Computed values

When FrFeF₆ (R3̄m, no. 166) is calculated with r2SCAN+rVV10 (remark: doubtful), the m_e* is 5.35 m_e.
When ordered Cs₁.₅Rb₀.₅AuBi (Pm, no. 6) is calculated with PBEsol+D3(BJ) (remark: doubtful: it relaxed to a cell whose proportions differ from the given one's by over 8%), the m_e* is 0.35 m_e.
We ran r2SCAN meta-GGA on LiLuS₂ (P3̄m1, no. 164) and found that its m_e* is 0.56 m_e.
When LiAgSO₄ (I4̄, no. 82) is calculated with GGA-PBEsol, the m_e* is 0.62 m_e.